DFT-r2SCAN gives ordered Mg₀.₂Hg₀.₈S (I4̄) (+1.5% [110] uniaxial strain) a cell parameter along the c axis of 5.824 Å, a crystallographic density D_x of 6.443 g/cm³, a nearest-neighbor distance averaged over all atoms of 2.509 Å, a shortest bond length from S to its first coordination sphere of 2.450 Å, a maximum first-shell S–neighbour separation r_max of 2.580 Å and a mean strain normal to the load axis of -0.604 %. DFT-PBEsol predicts that the hafnium tantalum carbide Hf₄TaC₅ (R3̄m) (biaxially strained by -1% in the (101̄0) plane) has a cell parameter along the c axis of 39.22 Å, a crystallographic density D_x of 13.49 g/cm³, a nearest-neighbor distance averaged over all atoms of 2.257 Å, a shortest bond length from Hf to its first coordination sphere of 2.264 Å, a maximum first-shell Hf–neighbour separation r_max of 2.308 Å and an out-of-plane strain normal to (101̄0) of 0.522 %.